adsorbate-free W (110) facet, B atom (bonded to 3 F, and to 3 W of the surface) of intact adsorbed BF3, coverage 0.88 per nm² by r2SCAN ΔSCF on r2SCAN+rVV10 geometries (remark: its lab check passed, but had no case like this) -> core-level B 1s binding energy (from the Fermi level, calibrated to one measured line) 192.78 eV
In-Ga-Zn oxide (amorphous, 2:3:1 metal atomic ratio), In atom (with a share of the trapped electrons; neighbours O at 2.06, 2.14 and 2.15 Å; nearest metal In at 2.84 Å; 1.44 Å from the defect) at an O vacancy (charge 0; the missing O was bonded to 3 In; nearest metals In at 1.4 Å, In at 2.1 Å, In at 2.2 Å, Ga at 3.1 Å and Zn at 3.3 Å) by r2SCAN meta-GGA (remark: not checked against measurements; a learned potential made the glass; with the core hole its sign may differ) -> initial-state In 1s binding-energy shift (relative to its element's mean in the defect-free film) 0.07 eV, initial-state In 1s binding-energy shift (relative to the same atom without the defect) 0.34 eV
amorphous In-Ga oxide (In:Ga = 3:1), O atom (bonded to 2 In and 1 Ga at 1.86 to 2.14 Å), defect-free, quenched sample 8 by r2SCAN with semicore states (remark: such values missed their lab check; a learned potential made the glass) -> quadrupole coupling C_Q of ¹⁷O 5.07 MHz
(100)-oriented Ge slab with a 2×1 reconstruction and every dimer atom singly terminated by Cl, one impact of a neutral 25 eV Ar atom, incident along the normal, on a line that passes 0.71 Å from Ge 2.6 Å below the top and 1.29 Å from Ge 4.0 Å below the top, slab at 0 K by r2SCAN+rVV10 on r2SCAN geometries (remark: not checked against measurements; one trajectory, not a mean) -> lasting energy change (of the relaxed slab and whatever left it, at rest, over the untouched slab and the free projectile) 2.14 eV
gaseous Co(OMe)2, name: dimethoxocobalt by G0W0@ωB97X-D3(BJ)//ωB97X-D3(BJ) (remark: not checked against measurements) -> binding energy of occupied level 1 (counted from the highest, with levels of like energy grouped) 9.2 eV, binding energy of occupied level 2 (counted from the highest, with levels of like energy grouped) 9.6 eV, binding energy of occupied level 3 (counted from the highest, with levels of like energy grouped) 9.8 eV, binding energy of occupied level 4 (counted from the highest, with levels of like energy grouped) 10.1 eV, binding energy of occupied level 5 (counted from the highest, with levels of like energy grouped) 10.7 eV, binding energy of occupied level 6 (counted from the highest, with levels of like energy grouped) 10.7 eV
4H-SiC slab with a bare (11-20) face, C atom (bonded to 2 C and N, and to C of the surface) of intact adsorbed aniline, coverage 0.93 per nm² by r2SCAN+rVV10 -> shortest bond length C-C 1.51 Å, longest bond length C-C 1.59 Å, bond length C-N 1.55 Å, bond length C-C (to the surface) 1.58 Å, height above the adsorbate-free surface's top heavy atom 1.2 Å
hydroxylated m-HfO2(-111) slab with 2.3 singly coordinated and 2.3 bridge-bonded OH groups per nm² of surface, surface Hf atom (bonded to 6 O, and to Cl of the adsorbate; 1.6 Å below the adsorbate-free surface's top heavy atom; one of 2 alike) beside intact adsorbed NbCl5, coverage 0.76 per nm² by PBEsol ΔSCF on r2SCAN+rVV10 geometries (remark: its lab check passed, but had no case like this; a bond of the surface opens; less sure for a transition metal in a compound) -> core-level Hf 4f7/2 binding-energy shift (relative to the substrate's own line) 0.16 eV
wurtzite zinc oxide in P6_3mc, S_O-S_O complex, charge +1, spin 1/2, about Cs symmetry, nucleus: Zn with 2 O at 1.89 Å and 2 S at 2.27 Å, 2.27 Å from the atom with the most spin by HSE06 hybrid DFT (remark: this charge is never the stable one; the sign means little, as η is near 1) -> quadrupole coupling eQVzz/h of ⁶⁷Zn -34.5 MHz, field-gradient asymmetry η 0.90
ceria (CeO2) in Fm-3m, Sr on Ce's site, with the pure elements as reservoirs by rev-vdW-DF2 with HSE06 band edges (remark: not checked against measurements) -> formation energy with Fermi level in mid gap 4.57 eV, most stable charge with Fermi level in mid gap -2 e
a-In-Ga-O (cation ratio In:Ga = 1:2), O atom (bonded to 1 In and 2 Ga; 3.28 Å from the defect) at an O vacancy holding two H (charge 0; as two H on metals; the missing O was bonded to 3 Ga; nearest metals Ga at 1.9 Å, Ga at 2.3 Å, Ga at 2.7 Å, Ga at 3.0 Å and Ga at 3.3 Å) by r2SCAN meta-GGA (remark: such values missed their lab check; a learned potential made the glass; includes a lasting rearrangement of the glass) -> quadrupole coupling C_Q of ¹⁷O 6.31 MHz, field-gradient asymmetry η 0.61
gaseous SnCl3(OH), name: trichloro(hydroxo)tin by G0W0@ωB97X-D3(BJ)//ωB97X-D3(BJ) -> binding energy of occupied level 1 (counted from the highest, with levels of like energy grouped) 12.3 eV
cubic yttrium oxide, V_O-Si_Y complex, charge +3, C1 symmetry, local vibrational mode: the highest of 4 by PBEsol at r2SCAN's lattice (remark: its lab check passed, but had no case like this) -> harmonic wavenumber 789 cm-1
wurtzite GaN in P63mc, Ge on Ga's site next to P on N's site, charge +1, Cs symmetry, local vibrational mode: the highest of 3, mainly a stretch of Ge-P, in a phonon gap by RPBE at r2SCAN's lattice (remark: its lab check passed, but had no case like this) -> harmonic wavenumber 495 cm-1
amorphous In-Ga oxide (In:Ga = 1:1), O atom (neighbours Ga at 1.85 Å (which has 4 O), Ga at 1.88 Å (5 O), In at 2.00 Å (5 O); 2.44 Å from the defect) at interstitial H (charge -1; as H on metal; nearest metals Ga at 1.8 Å, In at 2.1 Å, In at 2.3 Å, In at 3.0 Å and Ga at 3.3 Å) by r2SCAN meta-GGA (remark: not checked against measurements; a learned potential made the glass; usually not the lowest form at this charge; without the cell's charged background, about 0.2 eV higher per unit of positive charge; with the core hole its sign may differ) -> initial-state O 1s binding-energy shift (relative to its element's mean in the defect-free film) -0.64 eV, initial-state O 1s binding-energy shift (relative to the same atom without the defect) -0.51 eV
Ag (silver) in Fm-3m, diffusion of Ag-site Mn via Ag vacancies, path: the lowest for long-range travel by RPBE (remark: a rival form or path lies close; the same calculation in PBEsol missed its lab check) -> lowest principal value of the saddle's elastic dipole less the ground state's orientation average (positive if it expands the crystal) 0.0 eV, middle principal value of the saddle's elastic dipole less the ground state's orientation average (positive if it expands the crystal) 0.8 eV, highest principal value of the saddle's elastic dipole less the ground state's orientation average (positive if it expands the crystal) 4.6 eV
M-phase (P21/c) HfO2 (001) film with 6 layers of metal ions and vacuum on both sides, 2×1 cell, bare, doped with 1 Zr for Hf per 53 Å² cell, dopants in the middle layers by r2SCAN+rVV10 (remark: not checked against measurements; the k-mesh can miss a band edge) -> ionisation energy (mean of both faces) 7.39 eV, electron affinity (mean of both faces) 3.23 eV, calculated band gap (counting any surface states) 4.17 eV
In-Ga-Zn oxide (amorphous, 1:4:1 metal atomic ratio), In atom (neighbours O at 2.07, 2.09, 2.12, 2.27 and 2.28 Å; nearest metal Ga at 2.97 Å; 3.85 Å from the defect) at an O vacancy holding one H (charge 0; as H on metal; the missing O was bonded to 1 In and 2 Ga; nearest metals Ga at 1.7 Å, In at 2.2 Å, Ga at 2.9 Å, Ga at 3.2 Å and Ga at 3.6 Å) by HSE06 on r2SCAN geometries (remark: not checked against measurements; a learned potential made the glass; it may ionize in a larger cell; this method's Ga and In couplings were 30 to 70% too small in two measured radicals; the isotropic part lacks core polarization; this form is never the stable one in HSE06) -> isotropic ¹¹⁵In hyperfine coupling 75.0 MHz, principal ¹¹⁵In hyperfine value (smallest in size) 75.0 MHz, principal ¹¹⁵In hyperfine value (middle in size) 75.0 MHz, principal ¹¹⁵In hyperfine value (largest in size) 75.0 MHz
IrO2 in P42/mnm, interstitial Ge by RPBE on r2SCAN geometries (remark: not checked against measurements; it pushes an atom of Ir off its site) -> solution energy (against bulk Ge) 3.25 eV
a-GeO2, reaction Ge-O + CH3OH → Ge-OCH3 + H-O of one molecule with one Ge-O bond, at one 1.76 Å bond picked as typical, with the attacked Ge bonded to 4 O, and the leaving O to 2 Ge at an angle of 126° to the bond by PBE0-D3(BJ) on r2SCAN+rVV10 geometries (remark: not checked against measurements; a learned potential made the glass) -> energy of the molecule beside the bond before it reacts (relative to the free gas and the empty glass) -0.51 eV
bare tetragonal SrTiO3(001), TiO2-ended, ordered monolayer of the amine C6H7N (R-NH2 → RNH2*, R = phenyl), 3.3 molecules per nm², 1 per cell by BEEF-vdW on rev-vdW-DF2 geometries (remark: this kind of calculation missed its lab check; such changes were mostly too negative) -> change in work function on coating (the step in the vacuum level, with no band bending) -1.46 eV
Pd(111) (clean surface), ordered monolayer of the amine C4H11N (R-NH2 → RNH2*, R = butyl), 3.81 molecules per nm², 1 per cell by rev-vdW-DF2 (remark: r2SCAN+rVV10's magnetism here may be an artefact) -> number of gauche bonds in the tails 0 per cell, mean number of bonds to the surface 1 per molecule, bond length from the molecule's N to the surface's Pd 2.17 Å
the reaction Ir(cyclo[CCHCHCHCH])(CO)2* → Ir(CO)2* + cyclo[CCHCHCHCH]* on Si-terminated IrSi(011) (axes b < a < c) by harmonic transition-state theory on r2SCAN+rVV10//rev-vdW-DF2 (remark: the same calculation in rev-vdW-DF2 missed its lab check on barriers; an adsorbate's ring lies on the surface, and has nearly left its metal) -> log10 of the forward rate constant in s⁻¹ (200 °C) 4.5, log10 of the forward rate constant in s⁻¹ (300 °C) 6.1, log10 of the forward rate constant in s⁻¹ (400 °C) 7.3
MgF2 (110), ligand transfer F* + Al(C2H5)3 → C2H5* + AlF(C2H5)2, which hands C2H5 to a top Mg atom (originally bonded to 5 F), 1.58 nm² cell by r2SCAN+rVV10 -> C-Mg distance at the transition state (a bond that the reaction forms) 2.21 Å, Al-F distance at the transition state (a bond that the reaction forms) 1.89 Å, Al-C distance at the transition state (a bond that the reaction breaks) 2.77 Å, F-Mg distance at the transition state (a bond that the reaction breaks, shorter of two) 1.98 Å, F-Mg distance at the transition state (a bond that the reaction breaks, longer of two) 2.10 Å, lower bound on the transition state's imaginary frequency 129 cm-1
α-Al2O3 in R-3c, C on O's site next to Y on Al's site, charge -1, spin 1/2, about C1 symmetry, nucleus: Y with 5 O at 2.07 to 2.29 Å and 1 C at 2.20 Å, part of the defect, 2.2 Å from the atom with the most spin by PBEsol on HSE06 geometries -> net spin on the atom (in its Voronoi cell) 0.071 electrons